With r2SCAN on HSE06 geometries, we obtain for Zn on Ga's site next to a vacancy of As in zinc-blende GaAs [F-43m] (charge +1, spin 1/2, about Cs symmetry, nucleus: As with 4 Ga at 2.45 to 2.46 Å, 6.19 Å from the atom with the most spin) (remark: this charge is never the stable one; the isotropic part lacks core polarization; in a test radical the isotropic part was over 25% off the all-electron value) a Fermi contact hyperfine constant of ⁷⁵As of 28.7 MHz and an axial component T of the As-75 hyperfine tensor (A∥ = a_iso + 2T) of 4.69 MHz.